According to r²SCAN with HSE06 band edges, VNi2Ga on Si(111) (remark: this method failed its lab check) has a Schottky barrier height for electrons of 0.41 eV and a Schottky barrier height for holes of 0.71 eV.

At the HSE06 + SOC level, GaAs0.875P0.125/AlAs0.5625P0.4375 on GaAs0.875P0.125(001) shows a CBO (AlAs0.5625P0.4375 − GaAs0.875P0.125) of -0.211 eV, a VBO (GaAs0.875P0.125 − AlAs0.5625P0.4375) of 0.708 eV, a theoretical band gap Eg of GaAs0.875P0.125 of 1.466 eV and a theoretical band gap Eg of AlAs0.5625P0.4375 of 1.963 eV.

At the r²SCAN+rVV10 level, P42/nmc HfO2(001) on I-42m Zr3GeO8(001) shows a work of separation of 3.32 J/m^2, a minimum distance across the interface d_min of 2.14 Å and an interface dipole (ID) of 0.46 eV.

According to HSE06 + SOC, AlAs0.875Sb0.125/AlAs on AlAs0.875Sb0.125(001) has a CBO (AlAs − AlAs0.875Sb0.125) of -0.047 eV, a VBO (AlAs0.875Sb0.125 − AlAs) of 0.201 eV, a theoretical band gap Eg of AlAs0.875Sb0.125 of 1.745 eV and a theoretical band gap Eg of AlAs of 1.898 eV.

According to r²SCAN+rVV10, body-centered cubic Nb (110) on cubic MnO (100) has a minimum distance across the interface d_min of 2.20 Å and an interface dipole (ID) of 2.33 eV.

According to r²SCAN+rVV10, cubic Mo3Si (111) on InSe (0001) [P-6m2] has a minimum distance across the interface d_min of 2.58 Å and an interface dipole (ID) of -0.24 eV.

At the HSE06 level, Ga_Si substitutional impurity at the PtSi(001)∥Si(001) interface (2D concentration of 0.84×10¹⁴ atoms per cm²) (remark: an idealized interface; the same calculation in r2SCAN failed its lab check) shows an n-type SBH of 0.99 eV and a ΦBp of 0.16 eV.

At the r²SCAN+rVV10 level, face-centered cubic Pd (100) on 1:2 ordered perovskite Ba3MgNb2O9 (01-11) shows a minimum distance across the interface d_min of 2.14 Å and an interface dipole (ID) of 0.68 eV.

At the r²SCAN+rVV10 with HSE06 band edges level, Pm-3m TbMg(110) on Pnma YF3(010) (remark: this method failed a lab check: a barrier's change between two metals on one substrate; 4f levels left out) shows a Schottky barrier height for electrons of 2.49 eV and a Schottky barrier height for holes of 7.82 eV.

According to r²SCAN+rVV10 with HSE06 band edges, F-43m AlP(110) on P-43m Cu3NbSe4(110) has a VBO (AlP − Cu3NbSe4) of -0.55 eV and a CBO (AlP − Cu3NbSe4) of -0.43 eV.

According to r2SCAN, Cd_Al, Cd_Ga or Cd_In at the In0.5Al0.5As/In0.5Ga0.5As(001) interface (2D concentration of 1.44×10¹⁴ atoms per cm²) has a ΔE (substituting for In in bulk In0.5Ga0.5As, relative to the main interface site) of 0.10 eV, a ΔE (substituting for Ga in bulk In0.5Ga0.5As, relative to the main interface site) of -0.02 eV, a relative energy when substituting for Ga in the 8th In0.5Ga0.5As atomic layer (main interface site = 0) of -0.02 eV, an energy on the In site in the fourth atomic layer of In0.5Ga0.5As relative to the main interface site of 0.12 eV, an energy on the Ga site in the fourth atomic layer of In0.5Ga0.5As relative to the main interface site of 0.00 eV and an energy for Ga-site substitution in the second In0.5Ga0.5As atomic layer with respect to the main interfacial site of 0.01 eV.

At the r²SCAN+rVV10 with HSE06 band edges level, the monoclinic Lu2SiO5 (20-1)/cubic BP (110) interface shows a VBO (Lu2SiO5 − BP) of -3.47 eV and a CBO (Lu2SiO5 − BP) of 1.10 eV.

At the r²SCAN+rVV10 level, the interface between Sn (100) and HfO2 (001) (tetragonal zirconia type) (remark: this method failed a lab check: a work of adhesion's change between two substrates) shows a work of separation of 0.40 J/m^2, an interfacial work of adhesion (bounded above by 2γ of the metal) of 0.40 J/m^2 and a Young's contact angle of 109 °.

According to r²SCAN+rVV10 with HSE06 band edges, a tetragonal Ti3Ge (101)/orthorhombic ScAlN2 (100) [wurtzite (11-20)] stack (remark: this method failed a lab check: a barrier's change between two metals on one substrate) has a Schottky barrier height for electrons of 1.36 eV and a Schottky barrier height for holes of 2.85 eV.

At the r²SCAN+rVV10 level, the interface between Al (111) and Hf-terminated orthorhombic perovskite-type SrHfO3 (101) (remark: this method failed its lab check) shows a work of separation of 1.25 J/m^2, an interfacial work of adhesion (bounded above by 2γ of the metal) of 1.25 J/m^2 and a Young's contact angle of 78 °.

At the r²SCAN+rVV10 level, Pm-3m MgAg(110) on I-42m Cu2HgGeS4(001) (remark: this method failed a lab check: work of separation) shows a work of separation of 0.86 J/m^2.

According to r2SCAN, the a-Ti0.7Nb0.3O1.84N0.2–GaN interface (remark: a learned potential made the glass) has a dielectric film density of 3.702 g/cm3 and an insulator ε∞ of 4.963.

At the r2SCAN level, S_Si at the abrupt SiO2/Si(001) interface (2D concentration of 1.69×10¹⁴ atoms per cm²) (remark: another sort of site lies lower; energies inside the oxide are probably several eV too high; a lone dopant may differ; an idealized interface; this method failed its lab check) shows a ΔE (substituting for O in bulk SiO2, relative to the main interface site) of -1.29 eV and a ΔE (substituting for Si in bulk SiO2, relative to the main interface site) of 7.85 eV.

At the r²SCAN with HSE06 band edges level, ZnO (0001) with a Na overlayer (remark: this method failed its lab check) shows a Schottky barrier height for electrons of -0.71 eV and a Schottky barrier height for holes of 3.20 eV.

According to r²SCAN+rVV10, cubic SiC2N4 (110) on cubic Ag2MoO4 (110) has a work of separation of 1.03 J/m^2, a minimum distance across the interface d_min of 1.61 Å and an interface dipole (ID) of -0.43 eV.

At the r²SCAN with HSE06 band edges level, diamond (001) with a ZrGe overlayer (remark: this method failed its lab check) shows a Schottky barrier height for electrons of 3.77 eV and a Schottky barrier height for holes of 1.52 eV.

According to r2SCAN, O-terminated diamond (001) with a NiSi2 overlayer has an interface energy of -1.83 J/m^2.

At the r²SCAN+rVV10 level, chalcopyrite MgGeAs2 (100) on hexagonal GaS (0001) shows a work of separation of 0.20 J/m^2, a minimum distance across the interface d_min of 2.77 Å and an interface dipole (ID) of 0.26 eV.

At the dielectric-dependent PBE0 level, the a-Hf0.9B0.1O1.95–1L-MoS2 interface (remark: a learned potential made the glass; this method failed its lab check) shows a theoretical insulator bandgap Eg of 6.269 eV.

According to r²SCAN+rVV10, Pm-3n Nb3Pt(111) on Pmn21 Cu3PSe4(010) has a minimum distance across the interface d_min of 2.55 Å and an interface dipole (ID) of -0.94 eV.

At the r²SCAN+rVV10 level, trigonal Nd2O2S (0001) on rhombohedral Al2O3 (0001) shows a work of separation of 1.85 J/m^2, a minimum distance across the interface d_min of 1.78 Å and an interface dipole (ID) of -0.60 eV.

At the r2SCAN level, the a-Ta0.8Zr0.2O2.4–Si interface (remark: a learned potential made the glass; this method failed its lab check) shows a dielectric film density of 6.543 g/cm3 and an insulator ε∞ of 3.998.

According to r²SCAN with HSE06 band edges, 3C-SiC (001) with a TaPd3 overlayer (remark: this method failed its lab check) has a Schottky barrier height for electrons of 0.74 eV and a Schottky barrier height for holes of 1.48 eV.

At the r²SCAN+rVV10 level, orthorhombic SiSe2 (010) on cubic ZnTe (110) shows a work of separation of 0.16 J/m^2, a minimum distance across the interface d_min of 3.22 Å and an interface dipole (ID) of -0.13 eV.

According to r²SCAN with HSE06's opening, amorphous SiO2/largely crystalline HfO2 with an oxide layer of 75% Ba and 25% W (remark: a learned potential made the glass) has a theoretical band gap of the slab of 4.349 eV.

At the HSE06 with r²SCAN's spin-orbit shift level, Mo0.5W0.5Se2 on MoS2 shows a theoretical band gap Eg of MoS2 of 2.074 eV and a theoretical band gap Eg of Mo0.5W0.5Se2 of 1.759 eV.

According to HSE06 + SOC, the In0.375Al0.625As0.1875P0.8125/AlxGa1−xAs (x = 0.375) heterojunction on GaAs(001) has a CBO (Al0.375Ga0.625As − In0.375Al0.625As0.1875P0.8125) of 0.185 eV, a VBO (In0.375Al0.625As0.1875P0.8125 − Al0.375Ga0.625As) of -0.457 eV, a theoretical band gap Eg of In0.375Al0.625As0.1875P0.8125 of 2.085 eV and a theoretical band gap Eg of Al0.375Ga0.625As of 1.812 eV.